First-principles data

- TiTeSe$_{4}$O$_{12}$ (space group P-1, triclinic): mBEEF average electron effective mass 1.87 m_0
- NbVO$_{5}$ (niobium vanadium oxide) (space group P4/nmm, tetragonal): optPBE-vdW (remark: doubtful) average electron effective mass 0.94 m_0
- Mo4S2TeSe5 (space group Pm): HSE06 average electron effective mass 0.71 m_0
- RbZnI$_{3}$ (rubidium zinc iodide) (space group C2/m, monoclinic): PBEsol average electron effective mass 0.31 m_0
- LuAlH$_{5}$F (space group I4mm, tetragonal): PBEsol average electron effective mass 0.71 m_0
- BeCd$_{2}$HgTe$_{4}$ (beryllium cadmium mercury telluride) (space group I-42m, tetragonal): PBEsol+D3(BJ) average electron effective mass 0.06 m_0
- AgGaP$_{2}$S$_{6}$ (space group C2, monoclinic), freestanding sheet, 1-layer: r2SCAN average electron effective mass 0.52 m_0
- Be$_{2}$Sn$_{2}$PAs$_{3}$ (space group C2, monoclinic): LDA average electron effective mass 0.30 m_0
- Tl$_{2}$S$_{2}$Te (space group Cmc2$_{1}$, orthorhombic): PBEsol (remark: doubtful: the gap is so narrow that the bands may be inverted) average electron effective mass 0.24 m_0
- Sc$_{4}$Ga$_{2}$AlBN$_{8}$ (space group P1, triclinic): r2SCAN average electron effective mass 1.15 m_0
- V$_{2}$MoWO$_{10}$ (vanadium molybdenum tungsten oxide) (space group P-4, tetragonal): r2SCAN (remark: doubtful) average electron effective mass 1.10 m_0
- SnGeBi$_{4}$Te$_{8}$ (space group P2/m, monoclinic), freestanding sheet, 1-layer: r2SCAN average electron effective mass 0.12 m_0